Simulation summary

In3GaAlSb5 (Pm)
functional: PBE
alloy formation enthalpy from the Cm parent compounds Ga4AlSb5 and In4AlSb5: 6.102 meV atom⁻¹